crystal, space group, system, theory, remark, result
3C-SiC, F-43m, "defect pair of boron substituting for carbon and a carbon vacancy, ground-state structure at each charge state q", HSE, not checked against measurements, "relaxation volume of the defect with charge +1, electron chemical potential at the VBM 4.0 Å^3; defect relaxation volume in charge state +1 at E_F = E_CBM 3.6 Å^3; biaxial strain coefficient of the defect formation energy ((001) plane, tensile positive), lowest value over all orientations, charge state +1, Fermi energy at the valence-band edge -93 meV/%; maximum dE_f/dε over defect orientations for biaxial tensile strain in the (001) plane, q = +1, E_F at the VBM -43 meV/%; strain derivative of the defect formation energy for uniaxial stress along [110] (tensile strain positive), charge state +1, E_F at the VBM, minimum over defect orientations -57 meV/%; maximum strain derivative of the defect formation energy over orientations, uniaxial tension along [110], charge state +1, Fermi level at the VBM -11 meV/%"
Si, Fd-3m, "Pb substituting for Si at an extrinsic stacking fault (ESF) on (111), charge state 0", r2SCAN (VASP), -, relaxation volume Ω_rel in the bulk-like region distant from the fault 14.2 Å^3